First-principles data

compound	symmetry	system	method	remark	result
HfC	Fm-3m	In on C's site, rich limits set by the pure elements or spontaneous vacancies, ignoring other compounds	RPBE on r2SCAN geometries	not checked against measurements	solution energy of In under Hf-rich conditions, relative to bulk In 5.48 eV; solution energy of In under C-rich conditions, relative to bulk In 6.60 eV
amorphous In-Zn-O with In:Zn = 1:3	-	O atom (bonded to 1 In and 3 Zn; 2.85 Å from the defect) at an O vacancy holding one H (charge -1; as H on metal; the missing O was bonded to 1 In and 3 Zn; nearest metals Zn at 1.9 Å, Zn at 2.1 Å, Zn at 2.1 Å, In at 2.2 Å and Zn at 3.1 Å)	r2SCAN	not checked against measurements; a learned potential made the glass; it may ionize in a larger cell; metals trap two of the electrons, and in HSE06 such forms are almost never as stable as charge +1; without the cell's charged background, about 0.2 eV higher per unit of positive charge; with the core hole its sign may differ	initial-state O 1s core-level binding energy shift relative to the O average in the defect-free film -0.14 eV; initial-state ΔBE(O 1s) vs. the same atom without the defect -0.18 eV